Computed values

Calculations on the reaction Ru(Me-amd)2(CO)2* + O* → Ru(Me-amd)2(CO)* + CO2* on Ru(0001) (Me-amd: N,N'-dimethylacetamidinate) with rev-vdW-DF2 (remark: this method missed its lab check; only an estimate, as no saddle converged) yield a reaction barrier referenced to the separately adsorbed reactants of 1.18 eV.
Calculations on the model's 13 In atoms bonded to six O in the amorphous In3GaZn2O8 in a stack of Al₂O₃ on In₃GaZn₂O₈ (both amorphous) with PBEsol on HSE06 geometries (remark: atoms' shifts narrowly missed their lab check; one small model of the interface) yield a mean initial-state In 3d core-level shift (CLS), referenced to the average BE inside the a-In₃GaZn₂O₈ of -0.09 eV, a minimum In 3d binding energy shift without final-state screening, measured from the average line inside the amorphous In₃GaZn₂O₈ of -0.39 eV and a maximum initial-state In 3d binding energy minus the corresponding average inside the amorphous In₃GaZn₂O₈ of 0.13 eV.
Calculations on Al_2 supported on CH₃-passivated Si(111), every top-layer Si atom capped by a single CH₃ (most stable structure located, not reacted with the substrate) with DFT-PBEsol (remark: the same calculation in r2SCAN+rVV10 missed its lab check) yield an average adatom–adatom binding energy per atom of the cluster, isolated-adatom reference (positive = attractive) of 0.79 eV, a binding energy of one atom to the rest of the adsorbed cluster, relative to an isolated adatom (positive if bound) of 1.59 eV, an energy per atom relative to the bulk metal of 2.76 eV and an Eb/n relative to isolated gas-phase atoms (positive = bound) of 1.05 eV.
With r2SCAN+rVV10//rev-vdW-DF2, we obtain for CH₃NH₂(a) → CH₃NH(a) + H(a) on the Si-terminated (111) face of TiSi₂, Strukturbericht C54 (remark: not checked against measurements) a ΔE_rxn (species adsorbed separately) of -0.39 eV.